Simulation summary

DFT-r2SCAN predicts that K diffusion via vacancies in TaC (tantalum monocarbide) [Fm-3m, #225] (on Ta's site, paired with a vacancy of Ta) (remark: not checked against measurements) has an E_b(solute–vacancy), with E_b > 0 for attraction of -0.13 eV.
RPBE on r2SCAN geometries predicts that Au migration by the vacancy mechanism in Pd2Si [P-62m] (on Pd's site, paired with a vacancy of Pd) (remark: not checked against measurements) has an E_b(solute–vacancy), with E_b > 0 for attraction of 0.05 eV.
DFT-r2SCAN predicts that Ga diffusion via vacancies in WC (tungsten carbide) [P-6m2, #187] (on C's site, paired with a vacancy of C) (remark: not checked against measurements) has an E_b(solute–vacancy), with E_b > 0 for attraction of 0.40 eV.
RPBE on r2SCAN geometries predicts that Si migration by the vacancy mechanism in VN [P-6m2] (on N's site, paired with a vacancy of N) (remark: not checked against measurements; a structure wasn't relaxed in its final electronic state) has an E_b(solute–vacancy), with E_b > 0 for attraction of 0.49 eV.
PBEsol on r2SCAN geometries gives Ga diffusion via vacancies in MoC (molybdenum monocarbide) [P-6m2, #187] (on Mo's site, paired with a vacancy of Mo) (remark: not checked against measurements; the host rearranges differently round the pair and the lone vacancy) an E_b(solute–vacancy), with E_b > 0 for attraction of 0.98 eV.
optB86b-vdW on r2SCAN geometries gives Ni migration by the vacancy mechanism in TaN [P-62m] (on Ta's site, paired with a vacancy of Ta) (remark: not checked against measurements; may not be converged with the cell's size) an E_b(solute–vacancy), with E_b > 0 for attraction of -0.04 eV.
RPBE on r2SCAN geometries gives Cd diffusion via vacancies in NiSi (nickel monosilicide) [Pnma, #62] (on Si's site, paired with a vacancy of Si, axes b < a < c) (remark: not checked against measurements) an E_b(solute–vacancy), with E_b > 0 for attraction of 0.05 eV.
PBEsol on r2SCAN geometries predicts that Sb diffusion via vacancies in HfN (hafnium mononitride) [Fm-3m, #225] (on N's site, paired with a vacancy of N) (remark: not checked against measurements) has an E_b(solute–vacancy), with E_b > 0 for attraction of 0.33 eV.
PBEsol on r2SCAN geometries predicts that Mo diffusion via vacancies in ZrC (zirconium monocarbide) [Fm-3m, #225] (on Zr's site, paired with a vacancy of Zr) (remark: not checked against measurements) has an E_b(solute–vacancy), with E_b > 0 for attraction of 0.79 eV.
optB86b-vdW on r2SCAN geometries gives K diffusion via vacancies in TiAl3 (titanium trialuminide) [I4/mmm, #139] (on Al's site, paired with a vacancy of Al) (remark: not checked against measurements) an E_b(solute–vacancy), with E_b > 0 for attraction of 0.89 eV.
PBEsol on r2SCAN geometries predicts that vanadium diffusion via vacancies in Ti2N (dititanium nitride) [P42/mnm, #136] (on Ti's site, paired with a vacancy of Ti) (remark: not checked against measurements) has an E_b(solute–vacancy), with E_b > 0 for attraction of 0.13 eV.
RPBE on r2SCAN geometries predicts that diffusion of N-site Sn via N vacancies in TiTaN2 [I41/amd, #141] (an ordered alloy) (remark: not checked against measurements) has an E_b(solute–vacancy), with E_b > 0 for attraction of 0.73 eV.
PBEsol on r2SCAN geometries predicts that Ir migration by the vacancy mechanism in CoSi2 [Fm-3m] (on Co's site, paired with a vacancy of Co) (remark: not checked against measurements) has an E_b(solute–vacancy), with E_b > 0 for attraction of 0.01 eV.
optB86b-vdW on r2SCAN geometries predicts that Y migration by the vacancy mechanism in RuAl [Pm-3m] (on Al's site, paired with a vacancy of Al) (remark: not checked against measurements; a structure wasn't relaxed in its final electronic state; the vacancy wasn't relaxed in its final electronic state; in the lowest pair an atom of Ru has filled the Al vacancy and left its own site empty) has an E_b(solute–vacancy), with E_b > 0 for attraction of 0.53 eV.
PBEsol on r2SCAN geometries gives K diffusion via vacancies in NbB2 (niobium diboride) [P6/mmm, #191] (on Nb's site, paired with a vacancy of Nb) (remark: not checked against measurements) an E_b(solute–vacancy), with E_b > 0 for attraction of 0.01 eV.
RPBE on r2SCAN geometries gives Ti diffusion via vacancies in Ru2Al3 [I4/mmm, #139] (on Ru's site, paired with a vacancy of Ru) (remark: not checked against measurements; a structure wasn't relaxed in its final electronic state) an E_b(solute–vacancy), with E_b > 0 for attraction of 0.01 eV.
optB86b-vdW on r2SCAN geometries gives Hf diffusion via vacancies in RhSi (rhodium silicide) [Pnma, #62] (on Rh's site, paired with a vacancy of Rh, axes b < a < c) (remark: not checked against measurements; may not be converged with the cell's size) an E_b(solute–vacancy), with E_b > 0 for attraction of 0.37 eV.
optB86b-vdW on r2SCAN geometries predicts that Os diffusion via vacancies in TaSi2 (tantalum disilicide) [P6222, #180] (on Ta's site, paired with a vacancy of Ta) (remark: not checked against measurements) has an E_b(solute–vacancy), with E_b > 0 for attraction of 0.38 eV.
RPBE on r2SCAN geometries predicts that Ga diffusion via vacancies in NiSi2 (nickel disilicide) [Fm-3m, #225] (on Si's site, paired with a vacancy of Si) (remark: not checked against measurements) has an E_b(solute–vacancy), with E_b > 0 for attraction of -0.08 eV.
DFT-r2SCAN gives Mg diffusion via vacancies in RuTi [Pm-3m, #221] (on Ru's site, paired with a vacancy of Ru) (remark: not checked against measurements) an E_b(solute–vacancy), with E_b > 0 for attraction of 0.08 eV.
optB86b-vdW on r2SCAN geometries gives Hf diffusion via vacancies in IrSi (iridium monosilicide) [Pnma, #62] (on Ir's site, paired with a vacancy of Ir, axes b < a < c) (remark: not checked against measurements) an E_b(solute–vacancy), with E_b > 0 for attraction of 0.36 eV.
optB86b-vdW on r2SCAN geometries predicts that Na migration by the vacancy mechanism in Ta2N [P-31m] (on Ta's site, paired with a vacancy of Ta) (remark: not checked against measurements) has an E_b(solute–vacancy), with E_b > 0 for attraction of 0.31 eV.
RPBE on r2SCAN geometries predicts that Sc diffusion via vacancies in ZrSi2 (zirconium disilicide) [Cmcm, #63] (on Zr's site, paired with a vacancy of Zr, axes c < a < b) (remark: not checked against measurements) has an E_b(solute–vacancy), with E_b > 0 for attraction of -0.07 eV.
DFT-r2SCAN gives Ga migration by the vacancy mechanism in HfC [Fm-3m] (on C's site, paired with a vacancy of C) (remark: not checked against measurements) an E_b(solute–vacancy), with E_b > 0 for attraction of 0.06 eV.
PBEsol on r2SCAN geometries gives Pt diffusion via vacancies in ZrB2 (zirconium diboride) [P6/mmm, #191] (on Zr's site, paired with a vacancy of Zr) (remark: not checked against measurements; may not be converged with the cell's size) an E_b(solute–vacancy), with E_b > 0 for attraction of 0.47 eV.
DFT-r2SCAN gives Sn diffusion via vacancies in PtAl2 (platinum dialuminide) [Fm-3m, #225] (on Al's site, paired with a vacancy of Al) (remark: not checked against measurements) an E_b(solute–vacancy), with E_b > 0 for attraction of 0.25 eV.
DFT-r2SCAN predicts that Hf diffusion via vacancies in NbC (niobium monocarbide) [Fm-3m, #225] (on Nb's site, paired with a vacancy of Nb) (remark: not checked against measurements) has an E_b(solute–vacancy), with E_b > 0 for attraction of -0.03 eV.
RPBE on r2SCAN geometries predicts that Y migration by the vacancy mechanism in V2AlC [P63/mmc] (on Al's site, paired with a vacancy of Al) (remark: not checked against measurements; the host rearranges differently round the pair and the lone vacancy; in the lowest pair an atom of V has filled the Al vacancy and left its own site empty) has an E_b(solute–vacancy), with E_b > 0 for attraction of 0.22 eV.
RPBE on r2SCAN geometries predicts that Li diffusion via vacancies in Mo3Si (trimolybdenum silicide) [Pm-3n, #223] (on Mo's site, paired with a vacancy of Mo) (remark: not checked against measurements) has an E_b(solute–vacancy), with E_b > 0 for attraction of 0.18 eV.
optB86b-vdW on r2SCAN geometries gives Pt diffusion via vacancies in Ta2AlC [P63/mmc, #194] (on Al's site, paired with a vacancy of Al) (remark: not checked against measurements) an E_b(solute–vacancy), with E_b > 0 for attraction of -0.14 eV.
RPBE on r2SCAN geometries gives Sc diffusion via vacancies in TiB2 (titanium diboride) [P6/mmm, #191] (on Ti's site, paired with a vacancy of Ti) (remark: not checked against measurements; may not be converged with the cell's size) an E_b(solute–vacancy), with E_b > 0 for attraction of -0.11 eV.
RPBE on r2SCAN geometries gives Sn diffusion via vacancies in NbSi2 (niobium disilicide) [P6222, #180] (on Si's site, paired with a vacancy of Si) (remark: not checked against measurements) an E_b(solute–vacancy), with E_b > 0 for attraction of 0.41 eV.